The (110) surface of PtIn2 (Fm-3m) was studied in r2SCAN meta-GGA, where its work function equals 4.42 eV.